Calculated properties

NiCuZn2 [Pmmm, No. 47], -2.4% biaxial strain in the (010) plane, {001} in the parent tetragonal cell by PBE -> DOS within ~0.4 eV of EF 0.384 states/eV per atom
KAg3Se2 [C2/m, No. 12] by PBE (remark: doubtful) -> DOS within ~0.4 eV of EF 0.049 states/eV per atom
WGeSi [I4mm, No. 107], Zn_Ge, sublattice concentration 1/9 by PBE -> DOS within ~0.4 eV of EF 0.254 states/eV per atom
WSi2 [Immm, No. 71], Al_Si, -0.5% biaxial strain in the (100) plane, 1/18 doping by PBE (remark: doubtful) -> DOS within ~0.4 eV of EF 0.159 states/eV per atom
Al4N3P [P3m1], neutral N vacancy (site 1 of 3), 32-atom cell by PBE -> DOS within ~0.4 eV of EF 0.138 states/eV per atom
Cu3Al [P4/mmm, No. 123], neutral Al_Cu (site 2 of 2), 32-site supercell by PBE+D3(BJ) -> DOS within ~0.4 eV of EF 0.295 states/eV per atom
D019 ZrNi3, Hf_Zr, 25% Hf-doped by PBEsol -> DOS within ~0.4 eV of EF 0.344 states/eV per atom
CoAs [Pnma], (010) surface, 5.2 Å film by r²SCAN+rVV10 (remark: doubtful) -> DOS within ~0.4 eV of EF 0.607 states/eV per atom, electron spin polarization in an energy window around EF -27.29 %, highest spin magnetic moment among all atomic sites 1.124 μB
PtPdNi2SiGe3 [Pm, No. 6] by BLYP -> DOS within ~0.4 eV of EF 0.353 states/eV per atom, E_mix (ref. PtPdNi2Si4 and PtPdNi2Ge4, both Pm) 8.709 meV per atom
Zr3TiN4 [Pm-3m], W substituting for Ti, 1 in 4 by PBE (remark: doubtful) -> DOS within ~0.4 eV of EF 0.402 states/eV per atom
gray antimony (Sb), Pb_Sb, sublattice concentration 1/32 by LDA -> DOS within ~0.4 eV of EF 0.262 states/eV per atom
Ta3B2 [P4/mbm, No. 127], neutral C_i, 30-site supercell by r2SCAN -> DOS within ~0.4 eV of EF 0.240 states/eV per atom
EuAl4 [I4/mmm, No. 139] by r2SCAN -> DOS within ~0.4 eV of EF 0.537 states/eV per atom, electron spin polarization in an energy window around EF 50.48 %, highest spin magnetic moment among all atomic sites 6.508 μB
ordered W0.25Mo0.75N [P-6m2, No. 187], neutral B_i, 32-site supercell by vdW-DF-cx -> DOS within ~0.4 eV of EF 0.436 states/eV per atom
A15 Zr3Sn, W_Zr, sublattice concentration 1/24 by PBEsol -> DOS within ~0.4 eV of EF 1.256 states/eV per atom
Ta5NbC3N3 [Amm2, No. 38] by LDA -> DOS within ~0.4 eV of EF 0.353 states/eV per atom